ωB97M-V/SMD//B3LYP-D4 predicts that the intermediate in the aqueous cleavage of the Si-Br bond of SiH2(SiH3)-Br (a cluster model of silicon after a halogen's etch) by F⁻ (3 further explicit waters, etchant at 1 mol/L, associative path; at this point: adduct) has a WBI of the Si–Br bond to the leaving group of 0.26, an IAO atomic charge at the Si centre of 0.81 e, a leaving-bromine IAO charge of -0.78 e and a Wiberg index of the Si–F bond just formed of 0.49.

ωB97M-V/SMD//B3LYP-D4 gives the intermediate in the aqueous cleavage of the Si-Br bond of SiH3-Br by acid hydrolysis with H3O⁺ (3 further explicit waters, etchant at 1 mol/L, associative path; at this point: adduct) a WBI of the Si–Br bond to the leaving group of 0.53, an IAO atomic charge at the Si centre of 0.81 e, a leaving-bromine IAO charge of -0.55 e and a Wiberg index of the Si–O bond just formed of 0.35.

ωB97M-V/SMD//B3LYP-D4 gives the second transition state in the aqueous cleavage of the Si-Br bond of SiH3-Br by acid hydrolysis with H3O⁺ (3 further explicit waters, etchant at 1 mol/L, associative path; at this point: Si-Br breaks and H transfer) a WBI of the Si–Br bond to the leaving group of 0.24, an IAO atomic charge at the Si centre of 0.93 e and a leaving-bromine IAO charge of -0.69 e.

ωB97M-V/SMD//B3LYP-D4 gives Si(SiH<sub>3</sub>)<sub>3</sub>-Br in water (before the bond indicated by the dash is attacked) a WBI of the Si–Br bond to the leaving group of 0.86, an IAO atomic charge at the Si centre of 0.14 e, a leaving-bromine IAO charge of -0.32 e, an energy of the highest occupied molecular orbital of -9.547 eV and an ε<sub>LUMO</sub> (orbital may be diffuse) of 0.407 eV.

ωB97M-V/SMD//B3LYP-D4 predicts that the second transition state in the aqueous cleavage of the Si-Br bond of Si(SiH3)3-Br (a cluster model of silicon after a halogen's etch) by water (3 further explicit waters, in pure water, associative path; at this point: Si-Br breaks and H transfer) has a WBI of the Si–Br bond to the leaving group of 0.17, an IAO atomic charge at the Si centre of 0.40 e and a leaving-bromine IAO charge of -0.74 e.